First-principles data

L12 ZrIr3 (Pm-3m), averaged over orientations, single crystal with fully diffuse surfaces by r2SCAN + a Boltzmann size-effect model (remark: not checked against measurements; its bulk resistivity comes from a calculation that missed its lab check) => film resistivity ρ at t = 5 nm, T = 295 K 17.6 uOhm cm, film resistivity ρ at t = 10 nm, T = 295 K 13.5 uOhm cm, film resistivity ρ at t = 20 nm, T = 295 K 11.3 uOhm cm, film resistivity ρ at t = 50 nm, T = 295 K 9.97 uOhm cm
CH2CNCH2(ads) on IrSi(011) (b < a < c setting) with outermost Si layer by rev-vdW-DF2 => minimum bond length from adsorbed-species carbon to surface silicon 1.93 Å, minimum bond length from adsorbed-species carbon to surface iridium 2.12 Å, C–H bond distance in the adsorbate 1.10 Å, carbon–carbon bond length in the adsorbate 1.52 Å, longest C-N bond length in the adsorbate 1.43 Å